Simulation summary

W on Ga's site with added H near the interface of amorphous SiO2 on amorphous InGaZnO4 (model 2), 2.5 Å into the amorphous InGaZnO4 from interface 1
functional: HISS
remark: one site in one model; includes a wider rearrangement of the stack; the passivant doesn't stay bonded at the defect; an unsure charge correction; its depth differs with its charge; not checked against measurements
energy released on binding a free H atom, with the defect in charge state +3 both before and after: 2.51 eV
energy released on binding a free H atom, with the defect in charge state +2 both before and after: 2.93 eV
energy gain on capture of a free H atom (positive if bound), Fermi level at the a-InGaZnO4 valence band maximum: 6.37 eV
energy released on binding a free H atom, with the Fermi level at mid-gap of amorphous InGaZnO4: 4.60 eV

Si-site P complexed with H in the vicinity of the Si(001)–SiO2 interface, at a depth of 3.7 Å in the Si from interface 1
functional: r²SCAN
remark: one site in one model; not checked against measurements
energy gained on binding a free hydrogen atom when the Fermi level lies at silicon mid-gap: 1.54 eV
binding energy relative to an isolated H atom with the Fermi level at the Si conduction band minimum (positive = bound): 1.92 eV

defect complex of an oxygen vacancy and an added hydrogen atom near the a-HfO2/a-InGa3Zn2O8 heterointerface, depth in a-InGa3Zn2O8 = 2.5 Å, relative to interface 1
functional: HISS
remark: one site in one model; the passivant doesn't stay bonded at the defect; includes a wider rearrangement of the stack; not checked against measurements
binding energy of H relative to a free H atom (positive if bound), Fermi level at the CBM of amorphous InGa3Zn2O8: 2.19 eV

N dangling bond (backed by three Ga) with added H near the interface of SiO2 on GaN(1-100), z = 0.9 Å into GaN, with z = 0 at interface 2
functional: HSE
remark: one site in one model; a lower structure may be missing; not checked against measurements
energy released on binding a free H atom, with the defect in charge state 0 both before and after: 5.00 eV
energy gain upon attaching an isolated hydrogen atom with the electron chemical potential at the VBM of GaN: 5.00 eV
E_bind(H) (isolated-atom reference, exothermic positive, EF at midgap of GaN): 4.86 eV
Eb vs. free H atom (EF = Ec of GaN, > 0 if bound): 3.25 eV

Ge dangling bond (backed by three Ge) with added H near the interface of GeO2 on Ge(001) (model 2), at a depth of 0.0 Å in the Ge from interface 2
functional: HISS
remark: one site in one model; a lower structure may be missing; not checked against measurements
energy released on binding a free H atom, with the defect in charge state 0 both before and after: 3.16 eV
binding energy relative to an isolated H atom with the Fermi level at the Ge valence band maximum (positive = bound): 3.16 eV
energy gained on binding a free hydrogen atom when the Fermi level lies at germanium mid-gap: 2.96 eV
binding energy relative to an isolated H atom with the Fermi level at the Ge conduction band minimum (positive = bound): 2.49 eV

a Si dangling bond (backed by three C) with added H near the interface of SiO2 on the polar faces of 4H-SiC (model 2), 0.8 Å into the 4H-SiC from interface 1, the Si face, (0001), of 4H-SiC against SiO2
functional: HSE
remark: one site in one model; a lower structure may be missing; this method missed its lab check
energy released on binding a free H atom, with the defect in charge state 0 both before and after: 3.74 eV
H binding energy EB w.r.t. the free atom in the p-type limit (EF at the VBM of 4H-SiC, positive means bound): 1.97 eV
binding energy relative to an isolated H atom with the Fermi level at midgap of 4H-SiC (positive = bound): 3.54 eV
H binding energy Eb (free-atom reference, positive if bound, EF at the 4H-SiC CBM): 3.54 eV

N dangling bond (backed by three Ga) with added H near the interface of Al2SiO5 on GaN(0001), d = 1.2 Å into GaN, interface 2: N-polar GaN(000-1)/Al2SiO5
functional: HISS
remark: one site in one model; a lower structure may be missing; not checked against measurements
energy released on binding a free H atom, with the defect in charge state 0 both before and after: 4.87 eV
energy gain upon attaching an isolated hydrogen atom with the electron chemical potential at the VBM of GaN: 4.87 eV
E_bind(H) (isolated-atom reference, exothermic positive, EF at midgap of GaN): 4.66 eV
Eb vs. free H atom (EF = Ec of GaN, > 0 if bound): 2.63 eV

C on Si's site with added H near the interface of HfO2/SiO2 on Si0.75Ge0.25(001) strained to Si, d = 3.1 Å into Si0.75Ge0.25, measured from interface 1 (SiO2 on the upper (001) face of Si0.75Ge0.25)
functional: r²SCAN
remark: one site in one model; not checked against measurements
energy released on binding a free H atom, with the defect in charge state 0 both before and after: 2.21 eV
energy gain upon attaching an isolated hydrogen atom with the electron chemical potential at the VBM of Si0.75Ge0.25: 2.21 eV
E_bind(H) (isolated-atom reference, exothermic positive, EF at midgap of Si0.75Ge0.25): 2.21 eV
Eb vs. free H atom (EF = Ec of Si0.75Ge0.25, > 0 if bound): 2.32 eV

defect complex of an oxygen vacancy and an added hydrogen atom near the a-HfO2/a-InGaZn4O7 heterointerface, depth in a-InGaZn4O7 = 2.7 Å, relative to interface 1
functional: r²SCAN
remark: one site in one model; includes a wider rearrangement of the stack; a lower structure may be missing; the passivant doesn't stay bonded at the defect; not checked against measurements
energy gain on capture of a free H atom (positive if bound), Fermi level at the a-InGaZn4O7 valence band maximum: 4.29 eV
energy released on binding a free H atom, with the Fermi level at mid-gap of amorphous InGaZn4O7: 3.63 eV
binding energy of H relative to a free H atom (positive if bound), Fermi level at the CBM of amorphous InGaZn4O7: 2.97 eV

defect complex of an oxygen vacancy and an added hydrogen atom near the a-Al2O3/a-InGaZnO4 heterointerface, depth in a-Al2O3 = 5.1 Å, relative to interface 2
functional: HISS
remark: one site in one model; not checked against measurements
energy released on binding a free H atom, with the defect in charge state +1 both before and after: 3.66 eV

Si dangling bond (backed by two O and one Si) with added H near the interface of SiO2 on Si0.75Ge0.25(110) strained to Si, depth in a-SiO2 = 1.4 Å, relative to interface 1
functional: HISS
remark: one site in one model; a lower structure may be missing; the same calculation in HSE06 missed its lab check
energy released on binding a free H atom, with the defect in charge state 0 both before and after: 3.88 eV
energy gain upon attaching an isolated hydrogen atom with the electron chemical potential at the VBM of Si0.75Ge0.25: 3.40 eV
E_bind(H) (isolated-atom reference, exothermic positive, EF at midgap of Si0.75Ge0.25): 3.88 eV
Eb vs. free H atom (EF = Ec of Si0.75Ge0.25, > 0 if bound): 3.88 eV

defect complex of an oxygen vacancy and an added hydrogen atom near the a-Al2O3/a-InGa3Zn2O8 heterointerface, depth in a-InGa3Zn2O8 = 0.3 Å, relative to interface 1
functional: HISS
remark: one site in one model; includes a wider rearrangement of the stack; a lower structure may be missing; the passivant doesn't stay bonded at the defect; its depth differs with its charge; not checked against measurements
energy released on binding a free H atom, with the defect in charge state +2 both before and after: -0.01 eV
energy gain on capture of a free H atom (positive if bound), Fermi level at the a-InGa3Zn2O8 valence band maximum: 5.95 eV
energy released on binding a free H atom, with the Fermi level at mid-gap of amorphous InGa3Zn2O8: 4.04 eV

N dangling bond (backed by two Si) with added H near the interface of SiO2 on Si3N4, depth in a-Si3N4 = 2.9 Å, relative to interface 2
functional: r²SCAN
remark: one site in one model; a lower structure may be missing; not checked against measurements
energy released on binding a free H atom, with the defect in charge state 0 both before and after: 4.80 eV
energy gain on capture of a free H atom (positive if bound), Fermi level at the a-Si3N4 valence band maximum: 4.80 eV
energy released on binding a free H atom, with the Fermi level at mid-gap of amorphous Si3N4: 3.77 eV
binding energy of H relative to a free H atom (positive if bound), Fermi level at the CBM of amorphous Si3N4: 1.99 eV

defect complex of an oxygen vacancy and an added hydrogen atom near the a-HfO2/a-In2O3 heterointerface, depth in a-In2O3 = 0.6 Å, relative to interface 1
functional: HISS
remark: one site in one model; a lower structure may be missing; the passivant doesn't stay bonded at the defect; not checked against measurements
energy released on binding a free H atom, with the defect in charge state +2 both before and after: 2.87 eV

N dangling bond (backed by two Si and one Ga) with added H near the interface of Si3N4 on the polar faces of GaN, 1.4 Å deep in a-Si3N4 on Ga-face GaN (0001), interface 1
functional: HISS
remark: one site in one model; a lower structure may be missing; not checked against measurements
energy released on binding a free H atom, with the defect in charge state 0 both before and after: 5.07 eV
energy gain upon attaching an isolated hydrogen atom with the electron chemical potential at the VBM of GaN: 5.07 eV
E_bind(H) (isolated-atom reference, exothermic positive, EF at midgap of GaN): 4.02 eV
Eb vs. free H atom (EF = Ec of GaN, > 0 if bound): 1.99 eV

N dangling bond (backed by three Ga) with added H near the interface of Al2O3 on GaN(0001), d = 1.3 Å into GaN, interface 2: N-polar GaN(000-1)/Al2O3
functional: HSE
remark: one site in one model; a lower structure may be missing; not checked against measurements
energy released on binding a free H atom, with the defect in charge state 0 both before and after: 4.82 eV
energy gain upon attaching an isolated hydrogen atom with the electron chemical potential at the VBM of GaN: 4.82 eV
E_bind(H) (isolated-atom reference, exothermic positive, EF at midgap of GaN): 4.56 eV
Eb vs. free H atom (EF = Ec of GaN, > 0 if bound): 2.96 eV